Calculated properties

| crystal | space group | system | method | density of states within about 0.4 eV of the Fermi level [states/eV per atom] |
|---|---|---|---|---|
| cubic Ti6PdBi | Pm-3 | - | SCAN+rVV10 | 1.020 |
| tetragonal ZrAg5 | P4/mmm | - | LDA | 0.490 |
| hexagonal Pt2B | P63/mmc | Pb replacing Pt, 1 in 16 | HSE12s+SOC | 0.299 |
| SrCa3Cu4 | P3m1 | Mg substituting for Ca (site 3 of 3), 1 in 12 | HSE06 | 0.515 |